Computed values

At the GGA-PBEsol level, neutral Mo on the Te site (Mo$_{\mathrm{Te}}$) (3-fold site) in Sn$_{3}$MoS$_{4}$Te$_{4}$ (space group Cm, no. 8) (24-atom supercell, referenced to the pure elements) shows a formation energy of 2.00 eV. At the GGA-PBEsol level, neutral W on the Ta site (W$_{\mathrm{Ta}}$) (next to 9 Ta and 5 W) in Ta$_{4}$W$_{3}$ intermetallic (space group I4/mmm, no. 139) (W-rich environment, 35 atoms per supercell) shows a formation energy of -0.27 eV. According to r²SCAN+rVV10, the neutral indium vacancy (V_In) in Al2GaInS6 (space group C2/c) (40-atom cell, from the pure elements) has a formation energy of 4.93 eV. According to r²SCAN+rVV10, neutral Pt on the Ag site (Pt$_{\mathrm{Ag}}$) in MnPt$_{2}$Ag intermetallic (space group P4/mmm, no. 123) (32-atom supercell, referenced to the pure elements) (remark: doubtful: it includes the strain energy of another functional's geometry) has a formation energy of 0.01 eV. At the r²SCAN level, a neutral Cu-site vacancy (V$_{\mathrm{Cu}}$) (next to 5 Ag and 7 Cu) in Ag$_{3}$Cu$_{4}$ intermetallic (space group P1, no. 1) (Cu-rich environment, 35 atoms per supercell) shows a formation energy of 0.85 eV. At the N12 level, a neutral Sr-site vacancy (V$_{\mathrm{Sr}}$) in strontium ruthenium aluminum oxide Sr$_{2}$RuAlO$_{6}$ (space group Fm$\bar{3}$m, no. 225) (40-atom supercell, referenced to the pure elements) (remark: not the ground state; doubtful: it includes the strain energy of another functional's geometry) shows a formation energy of 6.95 eV. At the MACE-MPA-0 (machine-learned potential) level, a neutral Ge vacancy (next to 4 Ge) in Ge4Si (space group I41/amd) (50-atom cell, Si-rich) shows a formation energy of 1.90 eV. According to r²SCAN, a neutral Ca-site vacancy (V$_{\mathrm{Ca}}$) (site 1 of 3) in Ca$_{3}$Y intermetallic (space group P4/nmm, no. 129) (Ca-rich environment, 32 atoms per supercell) has a formation energy of 1.32 eV. According to GGA-PBEsol, neutral Ag on the Ca site (Ag$_{\mathrm{Ca}}$) (site 1 of 2) in calcium yttrium silver selenide Ca$_{2}$YAgSe$_{4}$ (space group P2/m, no. 10) (32-atom supercell, referenced to the pure elements) has a formation energy of 4.49 eV. At the r²SCAN level, a neutral Au-site vacancy (V$_{\mathrm{Au}}$) (site 1 of 4) in Pt$_{2}$PdAu$_{9}$ intermetallic (space group P4/mmm, no. 123) (24-atom supercell, referenced to the pure elements) shows a formation energy of 0.90 eV. According to MACE-MPA-0 (machine-learned potential), a neutral Ag-site vacancy (V$_{\mathrm{Ag}}$) in calcium silver tin sulfide CaAg$_{2}$SnS$_{4}$ (space group I$\bar{4}$2m, no. 121) (32-atom supercell, referenced to the pure elements) has a formation energy of 0.58 eV. According to SevenNet-l3i5 (machine-learned potential), neutral Mg on the Al site (Mg$_{\mathrm{Al}}$) in CaMg$_{8}$Al$_{4}$ intermetallic (space group C2/m, no. 12) (26-atom supercell, referenced to the pure elements) has a formation energy of 0.19 eV. At the PET-OMAD-S (machine-learned potential) level, a neutral Al vacancy (site 1 of 3) in GaAlSb2 (space group Pmm2) (24-atom cell, from the pure elements) shows a formation energy of 2.28 eV. At the r²SCAN+rVV10 level, a neutral O-site vacancy (V$_{\mathrm{O}}$) (site 4 of 8) in magnesium zinc oxide MgZn$_{7}$O$_{8}$ (space group R3m, no. 160) (48-atom supercell, referenced to the pure elements) (remark: doubtful: it includes the strain energy of another functional's geometry) shows a formation energy of 4.33 eV. According to HSE, a neutral Nb-on-W antisite in NbWMo6 (space group P4/mmm) (32-atom cell, from the pure elements) (remark: doubtful: it includes the strain energy of another functional's geometry) has a formation energy of -0.40 eV. According to r²SCAN, neutral Ag on the W site (Ag$_{\mathrm{W}}$) (4-fold site) in yttrium silver tungsten oxide YAgW$_{2}$O$_{8}$ (space group C2/m, no. 12) (24-atom supercell, referenced to the pure elements) (remark: doubtful) has a formation energy of 12.78 eV. According to r²SCAN-L, a neutral Se vacancy (site 1 of 3) in HfPt2S3Se3 (space group P3m1) (36-atom cell, from the pure elements) (remark: doubtful: it includes the strain energy of another functional's geometry) has a formation energy of 1.80 eV. According to GGA-PBEsol, a neutral O vacancy (site 4 of 4) in HZn2BO4 (space group P21) (32-atom cell, from the pure elements) has a formation energy of 5.01 eV. At the r²SCAN level, neutral Sr on the Ca site (Sr$_{\mathrm{Ca}}$) in strontium calcium antimonide Sr$_{3}$Ca$_{2}$Sb$_{3}$ (space group P6$_{3}$/mcm, no. 193) (32-atom supercell, referenced to the pure elements) shows a formation energy of -0.08 eV. At the r²SCAN level, a neutral Mo-site vacancy (V$_{\mathrm{Mo}}$) (next to 10 Mo and 4 Ta) in Ta$_{2}$Mo$_{5}$ intermetallic (space group R$\bar{3}$m, no. 166) (Ta-rich environment, 28 atoms per supercell) shows a formation energy of 3.61 eV. According to GGA-PBEsol, a neutral B-site vacancy (V$_{\mathrm{B}}$) (next to 1 As and 3 P) in B$_{3}$P$_{2}$As (space group P3m1, no. 156) (24-atom supercell, referenced to the pure elements) has a formation energy of 3.19 eV. At the r²SCAN level, a neutral Sr-site vacancy (V$_{\mathrm{Sr}}$) (16-fold site) in strontium palladium phosphide Sr$_{2}$Pd$_{5}$P$_{2}$ (space group P4/mmm, no. 123) (36-atom supercell, referenced to the pure elements) (remark: doubtful) shows a formation energy of 3.57 eV. At the r²SCAN+SOC level, a neutral S-site vacancy (V$_{\mathrm{S}}$) (site 2 of 4) in ZnCd$_{5}$S$_{4}$Te$_{2}$ (space group P3m1, no. 156) (36-atom supercell, referenced to the pure elements) (remark: doubtful: it includes the strain energy of another functional's geometry) shows a formation energy of 3.02 eV. According to GGA-PBEsol, a neutral vanadium-site vacancy (v$_{\mathrm{V}}$) (next to 4 V and 4 W) in V$_{3}$W intermetallic (space group Fm$\bar{3}$m, no. 225) (W-rich environment, 32 atoms per supercell) has a formation energy of 3.08 eV. At the GGA-PBEsol level, a neutral Cs vacancy in CsBC4N4 (space group I41/a) (40-atom cell, from the pure elements) shows a formation energy of 7.23 eV. According to r²SCAN+SOC, a neutral Zr vacancy (site 2 of 2) in Zr4NbN5 (space group R-3m) (30-atom cell, from the pure elements) has a formation energy of 2.91 eV. At the vdW-DF-cx level, neutral In on the Au site (In$_{\mathrm{Au}}$) in gold indium oxide AuInO$_{2}$ (space group R$\bar{3}$m, no. 166) (28-atom supercell, referenced to the pure elements) (remark: doubtful: it includes the strain energy of another functional's geometry) shows a formation energy of -1.32 eV. According to MACE-MPA-0 (machine-learned potential), a neutral O-site vacancy (V$_{\mathrm{O}}$) in Cu$_{4}$La$_{4}$O$_{4}$SSe$_{3}$ (space group P4mm, no. 99) (32-atom supercell, referenced to the pure elements) has a formation energy of 5.43 eV. According to r²SCAN, neutral Ge on the Ga site (Ge$_{\mathrm{Ga}}$) in calcium rhodium gallium germanide Ca$_{3}$RhGa$_{3}$Ge$_{2}$ (space group P$\bar{6}$2m, no. 189) (27-atom supercell, referenced to the pure elements) has a formation energy of 0.03 eV. At the HSE level, a neutral Si vacancy in PdNi2Si2 (space group P4/mbm) (30-atom cell, from the pure elements) (remark: doubtful: it includes the strain energy of another functional's geometry) shows a formation energy of 1.67 eV. According to rMS-RPBEl, neutral Pd on the Bi site (Pd$_{\mathrm{Bi}}$) in Pd$_{9}$ZnBi$_{2}$ intermetallic (space group P4/mmm, no. 123) (24-atom supercell, referenced to the pure elements) (remark: doubtful: it includes the strain energy of another functional's geometry) has a formation energy of 1.44 eV. According to HSE, a neutral Cu-site vacancy (V$_{\mathrm{Cu}}$) (site 5 of 6) in Ag$_{5}$Cu$_{6}$Al intermetallic (space group Cm, no. 8) (36-atom supercell, referenced to the pure elements) (remark: doubtful: it includes the strain energy of another functional's geometry) has a formation energy of 0.81 eV.